Computed values

* gaseous ZrCl3Br, name: bromotrichlorozirconium: PBE0-D3(BJ)//ωB97X-D3(BJ) vertical ionization energy 10.99 eV
* SiClOC(CH3)(CHC(CH3)(O))* → acac* + SiCl* on the Si-terminated (011) surface of MnP-type RhSi (b < a < c), acac: acetylacetonate: harmonic transition-state theory on RPBE//rev-vdW-DF2 log10 of the forward rate constant in s⁻¹ (200 °C) 3.2, log10 of the forward rate constant in s⁻¹ (300 °C) 5.3, log10 of the forward rate constant in s⁻¹ (400 °C) 6.7, log10 of the backward rate constant in s⁻¹ (300 °C, per site at unit coverages) 12.7
* gas-phase reaction Si(CH3)3(OC(CF3)(CHC(CF3)(O))) → Si(CH3)(OC(CF3)(CHC(CF3)(O))) + C2H6: PBE0-D3(BJ) (remark: not checked against measurements; a ground state's spin is unsure) reaction enthalpy at 298 K 179.0 kJ/mol, reaction entropy at 298 K and 1 bar 139 J/(mol K)
* non-polar orthorhombic (Pbcn) Hf0.5Zr0.5O2 with Ge on 18.8% of the cation sites, stress-free, one quasi-random Hf13Zr13Ge6O64 cell: r2SCAN+rVV10 mean Bader charge of Ge 2.54 e, mean Bader charge of Hf 2.73 e, mean Bader charge of Zr 2.69 e, mean Bader charge of O -1.34 e
* amorphous Al2O3 with 7.2 OH per nm², reaction O-[C4H12NSi]* + MoO2Br2 → O-MoOBr2(O[C4H12NSi])* at a full inhibitor layer of bis(dimethylamino)dimethylsilane (bound by SiMe2(NMe2)2 + H* → SiC4H12N* + C2H7N; 1.8 per nm²), less one molecule per cell,, 1.11 nm² cell: r2SCAN+rVV10 (remark: not checked against measurements; one patch of a glass that a learned potential made; other bonds change too; the slab has a lower form) reaction energy (from the separated reactants to the adsorbed products) -1.04 eV
* monoclinic IGZO in P2/m, #10, Sn_Ga–Va_Zn, Ga and Zn ordered in rows, charge -1, atom: O with 1 Ga at 1.85 Å, 1 Zn at 1.95 Å and 1 Sn at 2.04 Å, 2.0 Å from the defect: HSE06 ΔSCF on r2SCAN geometries (remark: such values missed their lab check) core-level O 1s binding-energy shift (relative to the same site in the perfect crystal) -0.36 eV, core-level O 1s binding-energy shift (relative to the mean over O's sites in the perfect crystal) -0.30 eV
* W(110) (bare) against a-Si3N4 terminated by NH2 at 4.3 per nm² and NH at 4.3 per nm², initial uptake of dichlorobis(cyclopentadienyl)hafnium after the inhibitor acetic acid (100 Pa; a full layer wherever it stays), precursor at 10 Pa: transition-state theory on optB88-vdW//r2SCAN+rVV10 (no better than guessing on published processes) (remark: r2SCAN+rVV10 missed its lab check on sticking probabilities; first steps on ideal surfaces, not a film's selectivity; one patch of a glass that a learned potential made; the limits are for a further step that takes 1 s or no time; the reference surface relaxed to a lower form; the slab has a lower form; this approach missed its lab check on selectivity; uptake on Si3N4 is rough; uptake on W(110) may be too low) lower limit of log10 of the uptake rate on W(110) over that on Si3N4 (150 °C) -40.5, lower limit of log10 of the uptake rate on W(110) over that on Si3N4 (250 °C) -32.6, lower limit of log10 of the uptake rate on W(110) over that on Si3N4 (350 °C) -27.3, upper limit of log10 of the uptake rate on W(110) over that on Si3N4 (150 °C) -26.7, upper limit of log10 of the uptake rate on W(110) over that on Si3N4 (250 °C) -21.5, upper limit of log10 of the uptake rate on W(110) over that on Si3N4 (350 °C) -17.9
* CH2CHCH2-covered Ni-terminated δ-Ni2Si(100), indexed with b < a < c, 1.05 nm² cell: rev-vdW-DF2 (remark: not checked against measurements) mean formation energy per adsorbate (6.7 per nm², against CH4(g) and H2(g)) 3.02 eV
* Cu(111) (A1)/RuAl(110) (CsCl prototype) heterojunction, listed from the bottom up, matched at 18:8 surface cells, strained by up to 1.3%, close-packed rows parallel: r²SCAN (remark: an idealized interface) net Bader charge per area of the lower Cu -1.7 e/nm², net Bader charge per area of the upper RuAl 1.7 e/nm²
* methylated amorphous SiO2 (a model of SiOCH), with 2.8 Si-CH3 and 1.4 OH per nm², reaction GeH4 → GeH3* + H* (with the H going to the surface's O, opening one of the surface's Si-O bonds), 1.45 nm² cell: optB88-vdW//r2SCAN+rVV10 (remark: r2SCAN+rVV10 missed its lab check on barriers; a lower path may exist; one patch of a glass that a learned potential made; the slab may have a lower form) activation barrier (from the adsorbed state) 2.77 eV, transition-state energy (relative to the separated reactants) 2.35 eV
* MgO in Fm-3m, interstitial Au: HSE06 distance from the Au atom to its nearest neighbour, O (charge +3) 1.90 Å, distance from the Au atom to its nearest neighbour, O (charge +2) 1.91 Å, distance from the Au atom to its nearest neighbour, O (charge +1) 1.94 Å, distance from the Au atom to its nearest neighbour, O (charge 0) 2.22 Å, distance from the Au atom to its nearest neighbour, O (charge -1) 2.07 Å
* the bcc Mo(110) / 1 atomic plane of hcp Ti(0001) / bcc Mo(110) junction, listed from the bottom up, matched at 15:14:15 surface cells, strained by up to 0.9%, close-packed rows parallel: r²SCAN (remark: an idealized interface; a layer is distorted or partly rebuilt) interlayer spacing (between the lower Mo and the Ti) 2.24 Å, shortest Mo-Ti distance (between the lower Mo and the Ti) 2.66 Å
* oxygen-deficient antipolar Pbca HfO2 with cation fractions of 6.25% La and 6.25% Gd compensated by vacancies at 3.12% of the oxygen positions, stress-free, one quasi-random Hf28La2Gd2O62 cell: r²SCAN (remark: not checked against measurements) shortest edge of the pseudocubic cell 5.120 Å, middle edge of the pseudocubic cell 5.134 Å, longest edge of the pseudocubic cell 5.248 Å
* otherwise H-covered Si(001)-2×1, reaction SiH2CH3* + H* → SiH2* + CH4(g) (elimination from an adsorbed fragment; the group's CH3 leaves with the other site's H) at neighbouring atoms of two dimers in one row (Si-SiH2CH3 and Si-H), 2.36 nm² cell: ωB97M-V//r2SCAN+rVV10 (remark: not checked against measurements) activation barrier 3.07 eV
* the reaction SiCl2N(CH3)2* → SiClN(CH3)2* + Cl* on Si-terminated C49-TiSi2(021) (axes a < c < b): RPBE//rev-vdW-DF2 (remark: not checked against measurements) reaction energy (each species adsorbed separately) -0.58 eV
* gas-phase dissociation MgH(NEtMe) → Mg(NEtMe) + H: PBE0-D3(BJ)//ωB97X-D3(BJ) (remark: not checked against measurements) bond dissociation energy at 0 K 2.80 eV